DFT results

CoBaSi (space group P4/nmm, tetragonal) was studied in PBEsol+DMFT, where its highest long-lived on-site d-electron moment in the paramagnetic (PM) phase equals 0.115 μB, its maximum instantaneous local moment of a d shell equals 1.356 μB and its quasi-particle mass in units of the bare band mass equals 1.121.

CoRu<sub>3</sub>Y<sub>2</sub>Si<sub>4</sub> (space group P-4m2, tetragonal) was studied in BEEF-vdW, where its electronic DOS in a window of about ±0.4 eV centered on the Fermi energy equals 0.489 states/eV per atom.

A sheet of Li2SeI6 (space group R-3) (1 layer) was studied in MS0 (remark: doubtful: it includes the strain energy of another functional's geometry), where its ΔE<sub>f</sub> equals -0.65 eV atom⁻¹.

ZnCN<sub>2</sub> (space group R-3m, rhombohedral) was studied in DFT-r2SCAN, where its m<sub>e</sub>* equals 0.67 m0.

Within r2SCAN+SOC, Hf2Ni9As (space group P4/mmm) is found to have an electronic DOS in a window of about ±0.4 eV centered on the Fermi energy of 0.439 states/eV per atom.

Within DFT-r2SCAN, a Rh atom occupying an In lattice site in thortveitite-type In<sub>2</sub>Ge<sub>2</sub>O<sub>7</sub> (1 out of 6) is found to have a cell parameter a of 6.648 Å, a lattice constant b of 8.769 Å, a lattice parameter c of 4.905 Å, an average distance from the dopant site to its 6 nearest neighbors of 2.051 Å and a volumetric strain based on volume per atom of -2.046 %.

Within EAM (force field), CoCu6Al (space group R-3m) is found to have a frequency of the lowest Γ-point optical mode (negative values denote imaginary frequencies) of 87.49 cm⁻¹.

Within DFT-r2SCAN, AuTaHf<sub>2</sub> (space group P4/mmm, tetragonal) is found to have an electronic DOS in a window of about ±0.2 eV centered on the Fermi energy of 0.787 states/eV per atom and an average Fermi velocity of 4.230 10⁵ m/s.

Neutral Cu in an interstitial position in V<sub>2</sub>CoK<sub>2</sub>O<sub>7</sub> (space group P-42<sub>1</sub>m, tetragonal) (24 atoms/cell) was studied in DSH (remark: doubtful), where its computed largest eigenvalue gap in the neighborhood of the Fermi level equals 3.498 eV.

Within MACE-MPA-0 (machine-learned potential), ScGa<sub>2</sub>In<sub>3</sub>N<sub>6</sub> (space group Pmm2, orthorhombic) is found to have a Voigt–Reuss–Hill shear modulus of 54.14 GPa, a Young's modulus (Voigt–Reuss–Hill average) of 142.5 GPa, a frequency of the highest optical mode at Γ in the computed cell of 621.2 cm⁻¹, a Ga<sub>5</sub>ScN<sub>6</sub>–In<sub>5</sub>ScN<sub>6</sub> mixing energy (Pmm2 endmembers as reference) of 16.39 meV per atom, a Poisson's ratio (Hill) of 0.316 and a longitudinal wave velocity of the polycrystalline aggregate of 5.828 km/s.

Within r2SCAN+rVV10, PdNi4Cu4 (space group I4/mmm) is found to have a net magnetic moment μ of 0.23 μB per atom.

Within rVV10, a Ta atom occupying a Fe lattice site (next to 4 Fe and 4 Ge) in Fe<sub>3</sub>Ge (space group Fm-3m, cubic) (1 out of 24) is found to have an electronic DOS in a window of about ±0.4 eV centered on the Fermi energy of 0.898 states/eV per atom, a spin polarisation in the vicinity of the Fermi level of -12.57 %, a net spin magnetic moment per cell of 42.31 μB and a maximum local spin moment of 2.518 μB.